Simulation summary

We ran RPBE on rescaled r²SCAN geometries on a free-standing 1.25 nm diameter [0001] nanowire of Re in P63/mmc (37 atoms per repeat) and found that its Fermi-level DOS per atom is 1.00 states/(eV atom). When interstitial lithium next to a manganese-for-gallium substitution in GaN (charge 0, spin 5/2, about Cs symmetry, nucleus: N with 1 Li at 1.94 Å, 3 Ga at 1.94 to 1.95 Å and 1 Mn at 2.15 Å, 2.15 Å from the atom with the most spin) is calculated with HSE06, the isotropic hyperfine parameter A_iso of ¹⁴N is 2.60 MHz, the ¹⁴N dipolar HFCC A_dip (A∥ = A_iso + 2A_dip) is 0.39 MHz, the ¹⁴N nuclear quadrupole coupling constant is -1.34 MHz, the EFG asymmetry parameter η is 0.17, the net unpaired spin inside the atomic Voronoi polyhedron is 0.058 electrons and the spin-up minus spin-down s occupation in the atom's PAW sphere is 0.004 electrons. We ran transition-state theory on RPBE with r²SCAN+rVV10's prefactor on a single W adatom on Ta(110) with Ir in a quarter of its top layer (remark: not checked against measurements; the added element's arrangement is assumed) and found that its hop frequency per pathway in the easiest direction at 25 °C is 8.4e-18 s⁻¹, its hop frequency per pathway in the easiest direction at 100 °C is 7.9e-12 s⁻¹, its hop frequency per pathway in the easiest direction at 250 °C is 5e-05 s⁻¹ and its hop frequency per pathway in the easiest direction at 400 °C is 0.30 s⁻¹. We ran r²SCAN molecular dynamics on one impact of a neutral 25 eV Cl atom on rearranged form of amorphous Si3N4 with F and NH (incident along the normal, on a line that passes 1.77 Å from H 0.7 Å above the top and 1.30 Å from N at the top, slab at 0 K, depths below the host's highest atom, negative above it) (remark: one trajectory, not a mean; a learned potential made the glass) and found that its potential energy gained by the system at time 0.8 fs is -0.21 eV, its potential energy gained by the system at time 6.1 fs is -0.39 eV, its potential energy gained by the system at time 11.5 fs is -0.24 eV, its potential energy gained by the system at time 16.9 fs is 1.84 eV, its potential energy gained by the system at time 23.4 fs is 5.51 eV and its potential energy gained by the system at time 31.1 fs is 10.39 eV. We ran transition-state theory with Eckart tunneling on CCSD(T)//ωB97X-D3(BJ) on the gas-phase ligand exchange SiH(OCH3)3 + SiH4 → SiH2(OCH3)2 + SiH3OCH3 (remark: not checked against measurements; part of the path wasn't followed, so the barrier may be higher) and found that its log10 k at 100 °C (high-pressure limit, k in cm³ molecule⁻¹ s⁻¹) is -30.2, its log10 k at 200 °C (high-pressure limit, k in cm³ molecule⁻¹ s⁻¹) is -26.8, its log10 k at 300 °C (high-pressure limit, k in cm³ molecule⁻¹ s⁻¹) is -24.5 and its log10 k at 400 °C (high-pressure limit, k in cm³ molecule⁻¹ s⁻¹) is -22.9. When Co(iPr-dad)2 adsorbed on Si-terminated CoSi2(111) precovered with 6.1 H per nm² (1.49 nm² cell, iPr-dad: 1,4-diisopropyl-1,4-diazabutadiene) is calculated with rev-vdW-DF2 (remark: this method missed its lab check on clean surfaces), the ΔE_ads (negative for stable adsorption) is -1.33 eV and the ΔE_ads relative to the clean surface (positive = weaker adsorption) is 0.17 eV. We ran rev-vdW-DF2 on an ordered monolayer of the thiol C2H6S (R-SH → RS* + ½ H2, R = ethyl) on bare Rh(111) (4.02 molecules per nm², 1 per cell) (remark: this kind of calculation missed its lab check; such changes were mostly too negative) and found that its work function shift relative to the uncoated surface is -1.61 eV. We ran r²SCAN on gold diffusing by the vacancy mechanism in NV in No. 187 (substitutional on the N site, paired with V_N) and found that its q_Bader(Au) at the transition state is -0.53 e, its m_Au at the TS is 0.01 μB, its relaxation volume at the saddle point is 19.9 Å3, its shortest Au-N interatomic distance at the saddle point is 2.20 Å and its shortest Au-V interatomic distance at the saddle point is 2.20 Å. When a Si vacancy with added 4 H near the interface of HfO2/SiO2 on Si0.75Ge0.25(001) strained to Si (Si0.75Ge0.25 side, 3.1 Å from interface 1, i.e. the upper (001) face of Si0.75Ge0.25 meeting SiO2) is calculated with HISS (remark: one site in one model; a nearby site is lower; a lower state of another sort isn't counted; not checked against measurements), the E_pass (vs. H2 molecules, EF at Si0.75Ge0.25 midgap, exothermic if negative) is -3.97 eV. When the dissociation of adsorbed CH3CH2OH into CH3CH2O* and H* on Ru(0001) carrying 0.6 p-cymene per nm² (1.59 nm² cell, cymene: p-cymene) is calculated with optB88-vdW//rev-vdW-DF2 (remark: the same calculation in rev-vdW-DF2 missed its lab check on clean surfaces' barriers; the clean surface's cell may differ in width), the transition-state destabilisation relative to the clean surface, both energies referenced to the gas (positive = less stable) is -0.14 eV. When the etch step (*C)3Si• + COF2(g) → (*C)3SiF + COF(g) (the dangling bond taking F from COF2) on H-covered 4H-SiC(0001) with one adatom bound to each topmost Si (simulation cell of 0.98 nm²) is calculated with r²SCAN+rVV10 (remark: on the hexagonally stacked one of this polytype's two terraces), the d(Si–F) of the new bond in the product is 1.61 Å. When the gas-phase reaction [Zr(SiH3)4]2 → 2 Zr(SiH3)4 is calculated with a collision-limit estimate on ωB97M(2)//PBE0-D3(BJ) (remark: not checked against measurements; a species has a lower, rearranged form), the upper-limit estimate of log10(k∞ / s⁻¹) at T = 200 °C is -27.2, the upper-limit estimate of log10(k∞ / s⁻¹) at T = 300 °C is -18.3 and the upper-limit estimate of log10(k∞ / s⁻¹) at T = 400 °C is -12.0.